Computed values

FeS<sub>4</sub>Yb<sub>2</sub> in I4<sub>1</sub>/amd, no. 141 by r²SCAN => electronic DOS in a window of about ±0.4 eV centered on the Fermi energy 0.945 states/eV per atom, spin polarisation near the Fermi level 15.41 %, largest local spin magnetic moment μ<sub>spin</sub> 3.684 Bohr magnetons
Cu<sub>7</sub>Ni<sub>2</sub> in P-62m, no. 189, neutral Cu-on-Ni antisite, 27-site supercell, μ_Ni at the Ni-rich limit by r²SCAN => defect formation enthalpy ΔH<sub>f</sub> -0.31 eV